We ran DFT-r2SCAN on orthorhombic Hg6STe5 in C222 and found that its volume is 33.8 Å³/atom.
When HfPd in P21/m is calculated with MACE-MPA-0 (machine-learned potential), the volume is 18.7 Å³/atom.
We ran DFT-r2SCAN on monoclinic Hg2Cd2Se3Te in Pm (ε_biax = +0.75% in the (100) plane) and found that its lattice constant a is 7.187 Å, its lattice constant b is 4.460 Å, its lattice constant c is 7.740 Å, its density is 6.629 g/cm³, its mean distance to the nearest neighbour is 2.689 Å and its shortest distance from Se to its first shell of neighbours is 2.644 Å.
When CdSnSeO6 in P312 is calculated with LDA+U, the electron effective mass is 0.24 m_e.